DFT results

We ran HSE06 on a (100)-oriented surface of orthorhombic Mg1 O2 Zn1 (Pmma, no. 51) (14.8 Å film) and found that its surface energy σ is 0.8 J/m².

We ran PBEsol+SOC on the (100) surface of YCoRuGe2 (I-4m2) (4.0 Å film) and found that its surface energy σ is 1.8 J/m².

When a (10-10)-oriented surface of hexagonal La1 Ru1 Zn1 (P-62m, no. 189) (18.0 Å film) is calculated with HSE06 (remark: doubtful: it includes the strain energy of another functional's geometry), the surface energy σ is 1.0 J/m².

When the (0001) surface of Pd2Sn3 (P63/mmc) (6.5 Å film) is calculated with HSE06 (remark: doubtful: it includes the strain energy of another functional's geometry), the surface energy σ is 0.8 J/m².

We ran PBEsol on a (001)-oriented surface of monoclinic lanthanum orthotantalate (3.8 Å film) and found that its surface energy σ is 0.8 J/m².

We ran PBEsol on a (11-20)-oriented surface of hexagonal Be1 Na1 Sb1 (P6<sub>3</sub>/mmc, no. 194) (4.1 Å film) and found that its surface energy σ is 0.7 J/m².

We ran optPBE-vdW on a (110)-oriented surface of orthorhombic Fe1 N1 Ti3 (Cmcm, no. 63) (11.4 Å film) (remark: doubtful: it includes the strain energy of another functional's geometry) and found that its surface energy σ is 2.4 J/m².

We ran HSE12s on the (010) surface of Hf2ZrCoCu2Al3 (Amm2) (22.3 Å film) (remark: doubtful: it includes the strain energy of another functional's geometry) and found that its surface energy σ is 2.0 J/m².

When the (110) surface of Mg5Rh4Pt (P4/mmm) (4.4 Å film) is calculated with HSE06 (remark: doubtful: it includes the strain energy of another functional's geometry), the surface energy σ is 1.6 J/m².

When a (110)-oriented surface of orthorhombic Cu2 Hg1 Se2 Si1 Te2 (Fmm2, no. 42) (14.8 Å film) is calculated with LDA (remark: doubtful: it includes the strain energy of another functional's geometry), the surface energy σ is 0.7 J/m².

We ran PET-OMat-S (machine-learned potential) on a (010)-oriented surface of triclinic Cu3 Nb2 O8 (P-1, no. 2) (9.6 Å film) (remark: not the ground state) and found that its surface energy σ is 1.8 J/m².

When a (0001)-oriented surface of rhombohedral calcium iridate (R-3, no. 148) (14.5 Å film) is calculated with HSE06 (remark: doubtful: it includes the strain energy of another functional's geometry), the surface energy σ is 0.7 J/m².

When a (11-20)-oriented surface of hexagonal Ga1 Ge1 Mg4 Pt2 (P-6m2, no. 187) (10.9 Å film) is calculated with r2SCAN, the surface energy σ is 1.2 J/m².

When the (001) surface of IrSbP (P21/c) (5.8 Å film) is calculated with HSE06 (remark: doubtful: it includes the strain energy of another functional's geometry), the surface energy σ is 1.4 J/m².

We ran HSE12s on a (100)-oriented surface of tetragonal In1 V2 (I4/mmm, no. 139) (4.7 Å film) (remark: doubtful: it includes the strain energy of another functional's geometry) and found that its surface energy σ is 2.0 J/m².

We ran r2SCAN on a (100)-oriented surface of tetragonal Ag1 As1 Ga2 Se2 (I-4m2, no. 119) (4.0 Å film) and found that its surface energy σ is 0.4 J/m².